ferroelectric orthorhombic zirconium oxide, -0.5% biaxial strain in the (001) plane; rigid-ion Morse (force field); minimum optical phonon frequency ω_min at the Γ point (imaginary modes negative) 182.7 cm⁻¹
Al4SbPAs2 (space group No. 6); GGA-PBEsol; conduction-band effective mass 0.29 m_0
NaLi6Sc (space group No. 166); GGA-PBEsol; atomic volume 21.9 Å³/atom
WMoN2 (space group No. 194); PET-MAD-S 1.6 (machine-learned potential); atomic volume 10.1 Å³/atom
Ti3Mo3Co7 (space group No. 160), +1.5% biaxial strain in the (11-20) plane; MACE-MPA-0 (machine-learned potential); total energy per atom referenced to zero strain 4.830 meV atom⁻¹; average in-plane stress (tensile positive) 3.914 GPa
Sc3AlN4 (space group No. 123); GGA-PBEsol; bulk modulus B 216 GPa
Ba2LaCu3O7 (space group Pmmm), at 2.5 GPa; r²SCAN; maximum distance from O to its first-shell neighbors 1.971 Å; change in cell volume -1.923 %
MgNiFe4O8 (space group No. 160), -2.4% biaxial strain in the (0001) plane, other dimensions held; LAK (remark: not the ground state); maximum spin magnetic moment on a single atom 4.174 μB
Ti3Mo3Al2C4 (space group P-3m1), at 4 GPa; AM05 (remark: doubtful: the average over energy may be far from the value at the Fermi level itself, and can even change the other way); density of electronic states g(E) within roughly 0.4 eV on either side of the Fermi level 0.441 states/eV per atom
NbWMo (space group No. 156), -2% biaxial strain in the (0001) plane; GGA-PBEsol; strain perpendicular to the (0001) plane 2.397 %
Ba3SrZr2O8 (space group No. 38), +3% uniaxial strain along [001]; GGA-PBE; total energy per atom referenced to zero strain 6.753 meV atom⁻¹; uniaxial stress (tension positive) 3.968 GPa
NaYAsBr (space group No. 123); optB88-vdW (remark: doubtful); density of electronic states g(E) within roughly 0.2 eV on either side of the Fermi level 0.025 states/eV per atom